Computed values

Pd6Au2CdAg3 [I4mm, tetragonal] | GGA-PBEsol | formation enthalpy: -0.12 eV atom⁻¹
Li2CaMgBr6 [R3, rhombohedral] | LDA | formation enthalpy: -1.96 eV atom⁻¹
In6Sb3Te2Se [C2/m, monoclinic] | PET-MAD-S 1.6 (machine-learned potential) | formation enthalpy: -0.28 eV atom⁻¹
Sr4As [Pm-3m] | r²SCAN | formation enthalpy: -0.58 eV atom⁻¹
Ba3MgO4 [Pm-3m, cubic] | LDA | formation enthalpy: -2.66 eV atom⁻¹
Li2AlH5 [P4/mmm, tetragonal] | HSE | formation enthalpy: -0.12 eV atom⁻¹
ZrTa2Mo [P4/mmm, tetragonal] | PET-OMat-S (machine-learned potential) | formation enthalpy: -0.02 eV atom⁻¹
NaCa4B3N6 [Im-3m, cubic] | LDA | formation enthalpy: -1.53 eV atom⁻¹
ordered In0.5Ga0.5S0.25Te0.75 [P3m1, trigonal] | rVV10 | formation enthalpy: -0.37 eV atom⁻¹
Ir4SeS3F4 [R3m] | rVV10 | formation enthalpy: -0.88 eV atom⁻¹
PbSnS2 [P21/m, monoclinic] | r²SCAN+rVV10 | formation enthalpy: -0.64 eV atom⁻¹
W2GeSi3 [P4mm] | r²SCAN+SOC | formation enthalpy: -0.16 eV atom⁻¹
Zr3Au2Cd [P4/mmm, tetragonal] | r²SCAN | formation enthalpy: -0.39 eV atom⁻¹
Ca3Mg [Pm-3m, cubic] | PBEsol+D3(BJ) | formation enthalpy: -0.01 eV atom⁻¹
BaCaLaNbO6 [I-4, tetragonal] | r²SCAN+D3(BJ)-ATM | formation enthalpy: -3.27 eV atom⁻¹
W3Mo2C5 [P-6m2] | vdW-DF2 | formation enthalpy: -0.14 eV atom⁻¹